First-principles data

SevenNet-l3i5+D3(BJ) (machine-learned potential) predicts that a neutral missing Se atom in a sheet of GeAsSe (24-atom cell, μ_i = μ_i(pure element)) has a defect formation energy of 0.93 eV.
rVV10 gives a neutral missing Ni atom in nickel phosphorus trisulfide (NiPS3) (C2/m, monoclinic) (30-atom cell, μ_i = μ_i(pure element)) a defect formation energy of 1.22 eV.
GGA-PBEsol gives a neutral Li interstitial in GeSi2 (Cm) (36-atom cell, Ge-rich) (remark: doubtful) a defect formation energy of 0.04 eV.
SevenNet-0+D3(BJ) (machine-learned potential) gives a neutral missing Al atom (next to 1 P and 3 Sb) in Al2PSb (R3m, rhombohedral) (28-atom cell, μ_i = μ_i(pure element)) a defect formation energy of 0.94 eV.